[TASK on r2SCAN geometries] Zn2SnO4 (P4122) with W on 3.12% of the Zn sites (7.7×10²⁰ cm⁻³), periodic array of neutral dopants, site beside 6 O, at the undoped r2SCAN lattice, site symmetry 2, no spin-orbit coupling (remark: not checked against measurements): mean energy of the minority-spin W d level in the conduction band above the valence band edge = 6.02 eV, E_min − E_VBM of the minority-spin W d level in the conduction band = 5.63 eV, top of the minority-spin W d level in the conduction band above the valence band edge = 6.39 eV, occupancy of the minority-spin W d resonance in the conduction band = 0.0 %, W weight of the minority-spin W d level in the CB = 39 %